First-principles data

crystal  symmetry  case  method  remark  result  measured
tetragonal CaAgSeF  P4/nmm  -  r2SCAN+rVV10  -  density 5.66 g/cm³; energy above competing phases 17 meV/atom; cohesive energy 4.47 eV/atom  -
Cd2TeO5  C2/c  -  r²SCAN  -  electronic permittivity by r2SCAN 4.30  -
Zr3AsTe3  P63/m  -  r²SCAN  -  volume 29.2 Å³/atom  -
BaCuTe2  P21/c  -  r²SCAN  -  net moment 0.00 μB/atom  -
orthorhombic manganese diphosphide (MnP₂)  Pnnm  -  r²SCAN  -  density 4.77 g/cm³; energy above competing phases 46 meV/atom; cohesive energy 3.73 eV/atom; states at Fermi level 0.31 per eV per atom  -
monoclinic Sr₁₆Ni₁₅MnO₄₈  Cm  -  r2SCAN+U  -  calculated band gap 1.96 eV  -
Mg3ZnO4  Pm-3m  -  r²SCAN  -  density 4.48 g/cm³; energy above competing phases 23 meV/atom; cohesive energy 4.86 eV/atom  -
tetragonal BaSr₃Ti₄O₁₂  I4mm  Hᵢ  the study of a defect in DD-RSH-CAM (with r2SCAN's lattice and size correction)  -  formation energy of interstitial H⁺ at the valence-band top, from H2 gas, by DD-RSH-CAM -2.06 eV  -
orthorhombic HfTa₂Si₆  C222  -  r²SCAN  -  shear modulus 144 GPa; Young's modulus 341 GPa  -
hexagonal Fe₃Ge  -  -  r²SCAN  -  mean surface energy of the equilibrium shape 1.62 J/m²; share of the equilibrium shape on its main form of face 46 %; flatness of the equilibrium shape 1; elongation of the equilibrium shape 1.17; sphericity of the equilibrium shape 0.93; formation energy of a 5 nm particle 0.120 eV per atom  -
triclinic CsGeTaS₅  P-1  -  r²SCAN  -  shear modulus 10 GPa; Young's modulus 26 GPa  -
orthorhombic MoTeSe  Pnma  -  r2SCAN+D4  -  volume 23.7 Å³/atom  -
(10-13) hexagonal Zr₂NbB₆ surface  P6/mmm  -  r²SCAN  on (10−13), next to B, Nb and Zr  energy of H2's fragments side by side in r2SCAN -1.47 eV  -
rhombohedral ZrNb₃C₄  R-3m  -  GGA-PBEsol  -  shear modulus 208 GPa; Young's modulus 506 GPa  -
orthorhombic SrO₃  Aea2  -  a search for surface states (r2SCAN)  may differ on a face or cut of like energy  calculated reach of empty surface states into the gap 0.00 eV; calculated reach of filled surface states into the gap 0.07 eV; calculated part of the gap that surface states fill 0.07 eV  -
tetragonal Rh₁₈Zn₁₀AlB₈  P4/mbm  -  r²SCAN  -  bulk modulus 217 GPa  -
orthorhombic CoRh₂Pb₃  Pmma  -  r²SCAN  -  elongation of the equilibrium shape 1.02; flatness of the equilibrium shape 1.14; mean surface energy of the equilibrium shape 0.867 J/m²; formation energy of a 5 nm particle 0.173 eV per atom; sphericity of the equilibrium shape 0.94  -
(1 1 1) monoclinic ZrMoO₄ surface  P2/c  -  r2SCAN+rVV10  -  surface energy 1.39 J/m2  -
BiCuOTe  P4/nmm  -  HSE06 with spin-orbit coupling  -  calculated band gap 0.27 eV  optical gap 0.4 eV (optical absorption)
(10-11) hexagonal GdAgGe surface  P-62m  -  r²SCAN  -  surface energy 1.28 J/m2  -
tetragonal Pd₄Pt₅Al₄  I4/m  -  r²SCAN  -  energy of formation -0.81 eV/atom  -
tetragonal ZnInGaTe₄  I-4  -  r2SCAN+rVV10  -  calculated band gap 1.41 eV  -
monoclinic PbMn₂₄Si₇O₃₂F₁₆  Cm  -  r2SCAN+U  -  shear modulus 40 GPa; Young's modulus 106 GPa  -
Cs3Eu4AgMo8O32  C2  -  r²SCAN  -  calculated band gap 0.15 eV  -
monoclinic Sb₃AsTe₆  P2₁/m  -  r2SCAN+D4  -  barrier to sliding 18.41 meV/Å²  -
tetragonal Be₂PbSiP₄  I-4  -  r²SCAN  -  density 4.19 g/cm³; energy above competing phases 126 meV/atom; cohesive energy 3.83 eV/atom  -
zinc blende ZnSe  -  -  HSE  -  calculated band gap 2.42 eV  band gap 2.69 eV (bulk, UV-Vis absorption)
orthorhombic CuPdO₂  Pmna  -  r²SCAN  -  shear modulus 41 GPa; Young's modulus 115 GPa  -
tetragonal SrRuO₄  I4₁/a  -  r2SCAN, Reuss's bound at 300 K  -  Reuss bulk modulus at 300 K by r2SCAN 69.1 GPa  -
hexagonal strontium manganite  P6₃/mmc  -  r2SCAN+U  -  largest atomic moment 2.51 μB; magnetisation 0.00 T; lead of parallel spins over the best other order -71 meV per magnetic atom  SrMnO3 (cubic, Pm-3m): ordered moment 2.6 μB (for Mn, 77 K)
cubic Cu₂CoO₄  Fd-3m  -  r2SCAN+U  -  shear modulus 65 GPa; Young's modulus 175 GPa  -
hexagonal NdZnGa  P6₃mc  -  r²SCAN  4f moments left out  net moment 0.00 μB/atom  -